First-principles data

C (Fd-3m), Al on C's site next to a vacancy of C, charge -2, spin 1/2, about C2h symmetry, nucleus: C with 3 C at 1.51 to 1.53 Å and 1 Al at 2.00 Å, 2.72 Å from the atom with the most spin, mean of 2 alike by r²SCAN on HSE06 geometries -> net spin within the atom's Voronoi cell 0.000 electrons
HfSSe (Se-Hf-S from the top) on SnS2 in the AbC AbC stacking, stacking order: bottom → top, anions: uppercase, in-plane lattices: strained to match by HSE06-D3(BJ) on r²SCAN+rVV10 geometries (remark: not checked against measurements) -> electrostatic potential jump from the vacuum below to the vacuum above 5.4 mV
Ga-Zn-O in the amorphous phase (Ga:Zn at. ratio 5:1), O atom (neighbours Ga at 1.83 Å (which has 4 O), Ga at 1.94 Å (5 O), Ga at 1.96 Å (4 O); 2.61 Å from the defect) at an O vacancy holding two H (charge 0; as two H on metals; the missing O was bonded to 3 Ga; nearest metals Ga at 1.8 Å, Ga at 2.1 Å, Ga at 2.2 Å, Ga at 3.1 Å and Zn at 3.4 Å) by HSE06 on r²SCAN geometries (remark: such values missed their lab check; a learned potential made the glass) -> electric quadrupole coupling constant C_Q of the O-17 nucleus 5.89 MHz, asymmetry parameter η of the electric field gradient tensor 0.53
HCOOH* → CHOH* + O* on Cp-precovered Rh(211) (1.7 Cp/nm²), supercell area of 1.78 nm² by RPBE//rev-vdW-DF2 (remark: the barrier may be too high, as the path starts above the reactants' lowest state; the search may have missed a lower arrangement of the layer) -> energy barrier for the surface reaction from the adsorbed initial state 1.46 eV, reverse reaction barrier with respect to separately adsorbed products 1.72 eV
MgZn3Se4 (P-43m), Cr_Mg, chemically ordered alloy by r²SCAN with HSE06 band edges (remark: such peaks were too low in GaN; this method missed its lab check on levels) -> photoluminescence peak energy for radiative recombination of a conduction-band electron with the defect in charge state +1 1.37 eV
c-[CH(Si)CHCHCHCH] adsorbed on Mo5Si3(110) with Si termination by RPBE//rev-vdW-DF2 (remark: the same calculation in rev-vdW-DF2 missed its lab check; some starts fell apart, so it may be short-lived) -> formation energy E_f with respect to gaseous SiH4, CH4 and H2 6.35 eV
Si vacancy near the Si2N2O/Si(001) interface, site with 4 bonded Si neighbours, 3.5 Å into Si from interface 2 by TASK (remark: one site in one model; a nearby site is lower; a lower state of another sort isn't counted; includes a wider rearrangement of the stack; the carrier is trapped on other atoms nearby; not converged with the cell's size; the same calculation in HSE06 missed its lab check) -> disproportionation energy U_eff for 2 D^q → D^(q+1) + D^(q−1), q = -1 0.12 eV
OH-terminated amorphous HfO2 (6.7 OH nm⁻²), surface Hf atom (bonded to 6 O, and to I of the adsorbate; 3.1 Å below the adsorbate-free surface's top heavy atom) beside intact adsorbed TiI4, adsorbed at a surface density of 0.84 × 10¹⁴ per cm² by r²SCAN+rVV10 (remark: one small patch, and a learned potential made the glass) -> Hf-O bond length (min) 2.03 Å, longest Hf–O bond length 2.22 Å, r(Hf_surf–I_ads) 3.31 Å
an extra W atom in hydrogenated amorphous carbon (a-C:H) with 36% H, mean over cells' lowest sites by DD-PBE0 on r²SCAN geometries (remark: not checked against measurements; the glass is a bond-switching model; an electronic state is unsure; inside a band) -> (+/2+) defect level above the top of the valence band -0.40 eV
gallium mononitride, Cd_Ga-F_N associate, charge 0, spin 1/2, about C1 symmetry, nucleus: Ga with 4 N at 1.93 to 1.96 Å, 3.12 Å from the atom with the most spin by HSE (remark: this charge is never the stable one; the isotropic part lacks core polarization) -> smallest-magnitude principal value of the ⁶⁹Ga hyperfine tensor 77.0 MHz, gallium-69 hyperfine parameter along the principal axis of second-strongest coupling 77.4 MHz, gallium-69 hyperfine parameter along the principal axis of strongest coupling 87.8 MHz
gaseous MoO2Cl2(thf), name: dichlorodioxo(tetrahydrofuran)molybdenum by ωB97M-V//ωB97X-D3(BJ) -> proportion of O 2p character in the vertically ionised molecular orbital 61 %, proportion of H 1s character in the vertically ionised molecular orbital 16 %, proportion of C 2p character in the vertically ionised molecular orbital 10 %, proportion of Cl 3p character in the vertically ionised molecular orbital 10 %, rms radius of the hole orbital for vertical ionization 1.8 Å
hafnium zirconate (Pc), Zn_Hf, spin-polarized, total moment 1 μB at charge state -1 and 0 μB at charge state -2 by r²SCAN (remark: one charge is never the lowest (negative U); such energies were too low in their lab check) -> vertical luminescence energy for conduction-band electron capture, initial defect charge -1 3.04 eV
pyridine adsorbed on Cu(100), with half a layer of Cl in fourfold hollows (c(2×2)), coverage 0.99 per nm², intact by r²SCAN+rVV10 -> q_ads (Bader, net) 0.01 e, adsorbate-induced work-function shift, Δφ -0.03 eV
SiH2I2* → SiHI2* + H* on the Si-terminated tetragonal MoSi2(112) surface with 1.8 C6H6/nm² preadsorbed, supercell area of 1.65 nm² by harmonic transition-state theory on RPBE//rev-vdW-DF2 (remark: the reactant is unbound in this method, so this means little) -> log10(k_f/s⁻¹) at 200 °C 8.7, log10(k_f/s⁻¹) at 300 °C 9.3, log10(k_f/s⁻¹) at 400 °C 9.8
low-cristobalite SiO2(101) (single-silanol coverage: 4.9 nm⁻²), band of the B-O stretch of O bonded to B and Si (mixed with the symmetric B-O stretch of OH bonded to B; one mode per cell) at the reacting site before the step B-O-H* + Hf(NMe2)4 → B-O-Hf(NMe2)3* + HNMe2 (earlier: BCl3 binds at O-H and loses Cl as HCl, then H2O replaces the grafted group's Cl with OH, releasing HCl (twice)), 1.6 nm² surface cell by rev-vdW-DF2 (remark: such values missed their lab check in r2SCAN+rVV10) -> harmonic wavenumber 1399 1/cm
a bilayer of α-In2Se3-type Al2Se3 (fourfold side up) on α-In2Se3-type Al2Se3 (fourfold side down) sliding from AbBcA BaCcB to AbBcA CbAaC stacking, sites lettered from the bottom, anions in capitals by r²SCAN+rVV10 (remark: this method missed its lab check) -> shear domain wall width (Frenkel-Kontorova model) 4.89 nm